[DFT (r2SCAN)] non-crystalline In–Ga–Zn oxide with [In]:[Ga]:[Zn] = 2:1:1, O atom (bonded to 2 In, 1 Ga and 1 Zn at 1.98 to 2.11 Å), pristine structure from quench run 8 (remark: such values missed their lab check; a learned potential made the glass): quadrupole coupling C_Q of ¹⁷O = 1.83 MHz, field-gradient asymmetry η = 0.51
[LAK with a full core hole on r2SCAN geometries] In-Zn-O in the amorphous phase (In:Zn at. ratio 1:5), O atom (neighbours Zn at 1.94 Å (which has 4 O), Zn at 1.99 Å (4 O), Zn at 2.10 Å (5 O), In at 2.15 Å (6 O); 3.1 Å from the defect) at an O vacancy (charge +2; the missing O was bonded to 4 Zn; nearest metals Zn at 2.2 Å, Zn at 2.2 Å, Zn at 2.3 Å, Zn at 2.6 Å and In at 2.9 Å), broadening width 1 eV, energies corrected to reproduce the experimental peak in ZnO (remark: not checked against measurements; a learned potential made the glass): peak cross-section of the O K-edge absorption (1st of 2 peaks) = 0.95 Mb, peak cross-section of the O K-edge absorption (2nd of 2 peaks) = 0.64 Mb
[hybrid DFT (HSE06)] substitutional Cl at the O site in amorphous InGaZnO4, on the oxygen site formerly bound to zinc at 1.97 Å, gallium at 2.01 Å and indium at 2.11 and 2.54 Å (remark: a learned potential made the glass; not checked against measurements; one site in one model): Fermi level, counted upwards from the conduction band minimum, at which the ion takes two electrons and parts into a neutral O vacancy and a distant ion (charge +1) = 0.15 eV
[r2SCAN with half a core hole] non-crystalline In–Ga–Zn oxide with [In]:[Ga]:[Zn] = 2:3:1, O atom (neighbours Ga at 1.85 Å (which has 5 O), Ga at 2.08 Å (5 O), In at 2.22 Å (6 O)), pristine structure from quench run 6, 1 eV line broadening, absolute energy scale set by the measured peak of ZnO (remark: not checked against measurements; a learned potential made the glass): peak cross-section of the O K-edge absorption (1st of 3 peaks) = 0.82 Mb, peak cross-section of the O K-edge absorption (2nd of 3 peaks) = 0.89 Mb, peak cross-section of the O K-edge absorption (3rd of 3 peaks) = 0.99 Mb
[ωB97M-V/C-PCM//B3LYP-D4] conversion of H2O and Zr(OH)3(OSiF3) to SiF3(OH) and Zr(OH)4 in an aqueous medium, purely implicit solvation in pure water, undissociated molecules at 1 M (remark: checked against only a few measurements): Gibbs energy of reaction at 25 °C = 22.2 kJ/mol
[r2SCAN+rVV10] amorphous Al2O3 with 7.2 OH per nm², reaction O-H* + Si2Cl6 → O-Si(SiCl3)Cl2* + HCl (first ligand exchange; SiCl3 = trichlorosilyl), 1.11 nm² cell (remark: one patch of a glass that a learned potential made; other bonds change too): H-Cl distance at the transition state (a bond that the reaction forms) = 1.74 Å, Si-O distance at the transition state (a bond that the reaction forms) = 1.67 Å, O-H distance at the transition state (a bond that the reaction breaks) = 1.07 Å, Si-Cl distance at the transition state (a bond that the reaction breaks) = 2.75 Å, lower bound on the transition state's imaginary frequency = 114 cm-1
[r2SCAN+rVV10] wurtzite Al0.67Sc0.33N(0001) film sandwiched between two Al(111) electrodes under short-circuit boundary conditions, 8 cation planes thick, ordered alloy with zigzag chains of the rarer cation, fcc Al strained to fit the film, abrupt single-domain model, polarized from bottom to top, with one N vacancy in the layer of cation plane 3 from the bottom, one per 55 Å², neutral cell, planes counted from the interface that the polarization points away from (remark: not checked against measurements; an electrode reconstructed): out-of-plane polar cation-anion offset in cation plane 7 = 0.52 Å, out-of-plane polar cation-anion offset in cation plane 8 = 0.57 Å
[r2SCAN+rVV10] rs-CaO (16-f.u. supercell, 8 Ca replaced with Ba), one SQS realization, zero-stress geometry, s.g. P1 (remark: not checked against measurements): share of O in the valence band edge = 0.87, share of Ba in the valence band edge = 0.12, share of Ba in the conduction band edge = 0.52, share of Ca in the conduction band edge = 0.38, share of O in the conduction band edge = 0.10
[DFT (r2SCAN)] H diffusion along the Σ11 (113)[1-10] symmetric tilt grain boundary in fcc Ag (remark: this method missed its lab check): energy of the substitutional H above the most stable state of H there = 0.62 eV, energy of the interstitial H above the most stable state of H there = 0.00 eV
[LAK on r2SCAN geometries] cubic ZnS (F-43m) with Br on 6.25% of the S sites (1.6×10²¹ cm⁻³), periodic array of neutral dopants, at the undoped r2SCAN lattice, no spin-orbit coupling (remark: the same calculation in HSE06 missed its lab check; the sampled k-points may miss some valleys): rise of the absorption edge (undoped host with as many electrons in jellium) = 1.224 eV, optical effective mass (undoped host with as many electrons in jellium) = 0.520 m_e, unscreened plasma energy (undoped host with as many electrons in jellium) = 2.06 eV
[B3LYP-D4/C-PCM] first transition state in the aqueous cleavage of the Si-O bond of SiF3-OSiH3 (a cluster model of SiO2) by acetic acid, 3 further explicit waters, etchant at 1 mol/L, associative path; at this point: Si-O forms: Si-O distance (bond to the leaving group) = 1.592 Å, magnitude of the imaginary frequency = 81 cm-1, Si-O distance (forming bond) = 2.305 Å, angle between the forming bond and the bond to the leaving group = 80 degrees
[PBEsol + non-self-consistent spin-orbit coupling on rescaled r2SCAN geometries] N1 W2 in I4_1/amd, tetragonal: bulk density of states at the Fermi level = 0.569 states/(eV atom)